DFT results

hybrid DFT (HSE06) run on ordered Hf₀.₅Zr₀.₅O₂ [Pc], V_O-Mg_Hf associate, polar orthorhombic phase, Hf and Zr in alternate (001) planes, charge -1, spin 1/2, on the O site with 2 Hf and 1 Zr at a mean 2.11 Å, about C1 symmetry, nucleus: O with 2 Hf at 2.12 to 2.24 Å and 2 Zr at 2.15 to 2.23 Å, 2.23 Å from the atom with the most spin finished: net p-electron spin within the atom's projector augmented-wave sphere = 0.005 electrons
hybrid DFT (HSE06) run on HfO2 [Pca21], Y on Hf's site, charge 0, spin 1/2, about C1 symmetry, nucleus: O with 2 Hf at 2.02 to 2.13 Å and 1 Y at 2.43 Å, 2.34 Å from the atom with the most spin (remark: a lower, rearranged state exists; the defect's images may have set the spin's place; the electron may be partly the host's own) finished: net p-electron spin within the atom's projector augmented-wave sphere = 0.314 electrons
hybrid DFT (HSE06) run on θ-Al2O3 [C2/m], Ga on Al's site next to Si on Al's site, charge 0, spin 1/2, on the Al site with 4 O at a mean 1.77 Å and the Al site with 4 O at a mean 1.77 Å, about C1 symmetry, nucleus: O with 1 Si at 1.72 Å and 3 Al at 1.99 to 2.13 Å, 1.72 Å from the atom with the most spin (remark: this charge is never the stable one) finished: net p-electron spin within the atom's projector augmented-wave sphere = 0.031 electrons
hybrid DFT (HSE06) run on AlN, Fe_Al defect, charge -1, spin 2, about Cs symmetry, nucleus: N with 3 Al at 1.84 to 1.85 Å and 1 Fe at 2.04 Å, 2.04 Å from the atom with the most spin, mean of 2 alike finished: net p-electron spin within the atom's projector augmented-wave sphere = 0.028 electrons
hybrid DFT (HSE06) run on monoclinic ZrO2 [P21/c], Hg on Zr's site, charge -1, spin 1/2, about C1 symmetry, nucleus: O with 3 Zr at 2.15 to 2.24 Å and 1 Hg at 2.32 Å, 2.66 Å from the atom with the most spin (remark: this charge is never the stable one) finished: net p-electron spin within the atom's projector augmented-wave sphere = 0.089 electrons
hybrid DFT (HSE06) run on β-Ga₂O₃, Ca_Ga-Be_Ga associate, charge -1, spin 1/2, on the Ga site with 4 O at a mean 1.84 Å and the Ga site with 6 O at a mean 2.00 Å, about C1 symmetry, nucleus: Be with 4 O at 1.63 to 1.73 Å, part of the defect, 1.73 Å from the atom with the most spin finished: net p-electron spin within the atom's projector augmented-wave sphere = -0.006 electrons